Within DFT (r2SCAN), titanium digermanide in P6<sub>2</sub>22, #180 is found to have a calculated band gap of 0.00 eV. Experimentally, TiGe2 (Fddd) has a band gap of 0 eV (metallic, no gap).

Within hybrid DFT (HSE06), Ta<sub>4</sub>Au in Fmmm, #69 (-1% isotropic strain within the (010) plane) is found to have a density of states within about 0.2 eV of the Fermi level of 0.684 states/eV per atom, an energy relative to the unstrained cell of 3.640 meV/atom and a mean in-plane stress, positive in tension of -3.347 GPa.

BaScAu2Ga2 in P-3m1 was studied in DFT (r2SCAN), where its density equals 8.571 g/cm³, its mean distance to the nearest neighbour equals 2.834 Å, its lattice constant a equals 4.521 Å, its lattice constant c equals 7.834 Å and its mean distance from the Ba site to its 14 nearest neighbours equals 3.658 Å.

Within DFT (LDA), GaAlPN in P3m1 (remark: doubtful: it includes the strain energy of another functional's geometry) is found to have a formation energy of -0.58 eV/atom.

Y2S3 in P-3m1 was studied in PET-OMAD-S+D3(BJ) (machine-learned potential), where its highest zone-centre vibration of the computed cell equals 314.2 cm⁻¹.

Within r2SCAN+D3(BJ), zinc tin arsenide in P-4m2, #115 (remark: doubtful: it includes the strain energy of another functional's geometry) is found to have an energy relative to the I-42d structure of 4.51 meV/atom.

CsSnGaF6 in P1 (-3.6% uniaxial strain along [001], other dimensions held) was studied in hybrid DFT (HSE06), where its energy relative to the unstrained cell equals 1.512 meV/atom and its uniaxial stress, positive in tension equals -0.709 GPa.

Within PET-OMAD-S (machine-learned potential), Ca<sub>4</sub>MgSe<sub>5</sub> in R-3m, #166 is found to have a volume of 24.2 Å³/atom.

Within PET-OMAD-S (machine-learned potential), Hf<sub>2</sub>Ga in I4/mmm, #139 is found to have a lowest optical phonon at the zone centre (negative if imaginary) of 127.4 cm⁻¹.

Within DFT (r2SCAN), TaNbCo2Si2 in P-4m2 (-1.5% biaxial strain in the (001) plane) is found to have a lowest optical phonon at the zone centre (negative if imaginary) of 150.7 cm⁻¹, a mean electronic relative permittivity of 19.11 and a long-wavelength refractive index (mean over directions) of 4.372.

Sc<sub>2</sub>AlN<sub>3</sub> in P-3m1, #164 (+2.4% (0001) biaxial strain, out-of-plane dimension fixed) was studied in hybrid DFT (HSE06), where its calculated band gap equals 1.44 eV.

Within hybrid DFT (HSE06), Sc<sub>3</sub>NbN<sub>4</sub> in Cmmm, #65 is found to have a formation energy of -1.88 eV/atom.

Within DFT-PBEsol, Cs2Cd2SPo2 in C2/m (+1% uniaxial strain along [001]) is found to have a calculated band gap of 1.02 eV.

ordered ZnSe<sub>0.75</sub>Te<sub>0.25</sub> in R3m, #160 was studied in PET-OMat-S (machine-learned potential), where its formation energy equals -0.63 eV/atom.

Within PET-MAD-S 1.6 (machine-learned potential), ZnMoN<sub>2</sub> in P6<sub>3</sub>mc, #186 (+2% isotropic strain within the (10-10) plane) (remark: without LO-TO splitting) is found to have a highest zone-center phonon of 796 cm-1.

Pd3Te2 in R32 was studied in DFT (r2SCAN), where its volume equals 21.5 Å³/atom.